DFT-LDA predicts that Os₂B₃ [P6₃/mmc] has a density of states N(E) averaged over approximately EF ± 0.2 eV of 0.162 states/eV per atom.
DFT (PBEsol) gives a (11-20) film of SrAu2AgAl2 (about 9 Å thick, with Cd for the outermost Ag) (remark: doubtful) a density of states N(E) averaged over approximately EF ± 0.2 eV of 0.448 states/eV per atom.
r²SCAN+SOC predicts that a (0001)-oriented slab of dihafnium selenide (thickness ~12 Å, Zr replacing the outermost Hf atoms) has a density of states N(E) averaged over approximately EF ± 0.2 eV of 1.188 states/eV per atom.
vdW-DF3-opt2 gives the (110) surface of Hf2ZrC3 [I4/mmm] (4.6 Å film) a density of states N(E) averaged over approximately EF ± 0.2 eV of 0.119 states/eV per atom.
r2SCAN meta-GGA predicts that the (110) surface of YHfIr2 [P4/mmm] (6.8 Å film) has a density of states N(E) averaged over approximately EF ± 0.2 eV of 0.523 states/eV per atom.
optB88-vdW gives the (101) surface of Hf4NbZn5 [P4/mmm] (13.0 Å film) a density of states N(E) averaged over approximately EF ± 0.2 eV of 0.782 states/eV per atom.
PBEsol+D3(BJ) gives ordered BaSn₀.₅Ge₀.₅ [Amm2] a density of states N(E) averaged over approximately EF ± 0.2 eV of 0.390 states/eV per atom and a mean Fermi velocity ⟨vF⟩ of 3.111 10⁵ m/s.
vdW-DF-cx gives a (110)-oriented slab of Y₅Te (thickness ~13 Å, Sc replacing the outermost Y atoms) a density of states N(E) averaged over approximately EF ± 0.2 eV of 1.345 states/eV per atom.
HISS predicts that LaCu2P2 [I4/mmm] has a density of states N(E) averaged over approximately EF ± 0.2 eV of 0.251 states/eV per atom.
DFT-LDA gives the (11-20) surface of YNi4ZnSn2 [R-3m] (10.5 Å film) a density of states N(E) averaged over approximately EF ± 0.2 eV of 0.642 states/eV per atom.
r²SCAN+rVV10 gives L12 PtFe₃ (311) [Pm-3m] (film thickness 6.6 Å) a density of states N(E) averaged over approximately EF ± 0.2 eV of 0.824 states/eV per atom, a DOS spin polarization near EF of -67.46 % and a maximum spin magnetic moment on a single atom of 3.276 μB.
r²SCAN+SOC predicts that the (110) surface of MgSc2Hf [P4/mmm] (4.5 Å film) has a density of states N(E) averaged over approximately EF ± 0.2 eV of 1.149 states/eV per atom.
DFT (PBEsol) gives Ga₄ZrSc (010) [Imm2] (film thickness 13.1 Å) a density of states N(E) averaged over approximately EF ± 0.2 eV of 0.557 states/eV per atom.
PBEsol+D3(BJ) predicts that sodium ozonide (110) [Imm2] (film thickness 13.4 Å) (remark: doubtful: the cells may differ in a second way, such as a distortion that only some of them made, so their differences needn't come from the stated change) has a density of states N(E) averaged over approximately EF ± 0.2 eV of 0.312 states/eV per atom.
HSE06 hybrid DFT gives NbHfCN (11-20) [P3m1] (film thickness 4.7 Å) a density of states N(E) averaged over approximately EF ± 0.2 eV of 0.498 states/eV per atom.
DFT-LDA predicts that a sheet of H2CoO2 [P-3m1] (2 layers) has a density of states N(E) averaged over approximately EF ± 0.2 eV of 0.873 states/eV per atom, a DOS spin polarization near EF of -99.94 % and a maximum spin magnetic moment on a single atom of 2.550 μB.
r²SCAN-L predicts that Pd3Ni [P63/mmc] has a density of states N(E) averaged over approximately EF ± 0.2 eV of 1.839 states/eV per atom, a DOS spin polarization near EF of -73.89 % and a maximum spin magnetic moment on a single atom of 0.945 μB.
r2SCAN meta-GGA predicts that Co₃Mn (0001) [R-3m] (film thickness 3.9 Å) has a density of states N(E) averaged over approximately EF ± 0.2 eV of 0.793 states/eV per atom, a DOS spin polarization near EF of -51.17 % and a maximum spin magnetic moment on a single atom of 3.778 μB.
DFT (PBEsol) predicts that CuAgLa₂ (100) [Pmn2₁] (film thickness 9.4 Å) has a density of states N(E) averaged over approximately EF ± 0.2 eV of 1.098 states/eV per atom.
WC gives WZr₂Ge₂ (100) [P4/mbm] (film thickness 10.2 Å) a density of states N(E) averaged over approximately EF ± 0.2 eV of 0.772 states/eV per atom.
optB88-vdW predicts that La₃NTeSe (010) [P2₁/m] (film thickness 6.3 Å) has a density of states N(E) averaged over approximately EF ± 0.2 eV of 0.769 states/eV per atom.
DFT (PBEsol) gives WSb₂S (010) [C2/m] (film thickness 7.9 Å) a density of states N(E) averaged over approximately EF ± 0.2 eV of 0.526 states/eV per atom.
HSE06 hybrid DFT predicts that FeMnLaSi₂ (100) [I-4m2] (film thickness 4.0 Å) has a density of states N(E) averaged over approximately EF ± 0.2 eV of 0.337 states/eV per atom, a DOS spin polarization near EF of 4.90 % and a maximum spin magnetic moment on a single atom of 4.126 μB.
optB88-vdW predicts that RuZr₅ (100) [C2/m] (film thickness 5.1 Å) has a density of states N(E) averaged over approximately EF ± 0.2 eV of 1.387 states/eV per atom.